rev-vdW-DF2 predicts that the reaction Co(EtCp)2* → Co(cyclo[C(CHCH3)CHCHCHCH])(EtCp)* + H* on Co/Si-terminated CoSi2(110) (remark: this method puts whole depositions too far uphill) has a reaction energy relative to isolated adsorbed species, without coadsorbate interactions of 0.11 eV.

r2SCAN ΔSCF on HSE06 geometries predicts that an In atom (bonded to 5 O at 2.06 to 2.31 Å and 1 F at 2.27 Å; bonded to the added F; 6.6 Å into the amorphous In3GaZn2O8 from the other interface) at an O vacancy with added 2 F (charge 0; 6.6 Å into the amorphous In3GaZn2O8 from the interface) in a stack of a-Al2O3-coated a-In3GaZn2O8 (remark: atoms' shifts narrowly missed their lab check; one small model of the interface; includes a wider rearrangement of the stack) has a ΔBE (In 3d, same atom, with defect minus without) of 0.41 eV.

DD-RSH-CAM predicts that Ba substituting for W in 2H-tungsten disulfide [No. 194] (remark: not converged with the cell's size; unreliable, as a larger cell changes the relaxation energy greatly) has a lattice relaxation energy for hole capture by the -2 charge state of 0.08 eV.

HSE06 gives a pair made of Hf substituting for Si and S substituting for O in alpha-quartz silica [No. 154] (charge -1, spin 1/2, about C1 symmetry, nucleus: O with 2 Si at 1.60 to 1.64 Å, 3.46 Å from the atom with the most spin) (remark: this charge is never the stable one) a Fermi contact hyperfine coupling a_iso of ¹⁷O of -92.8 MHz, a uniaxial hyperfine constant b of the oxygen-17 nucleus (A∥ = a + 2b) of -3.90 MHz, a ¹⁷O CQ of -5.23 MHz, an asymmetry parameter of the electric-field-gradient (EFG) tensor of 0.06, a Voronoi spin population of the atom of 0.068 electrons and an atomic s spin population ρs (PAW sphere) of 0.010 electrons.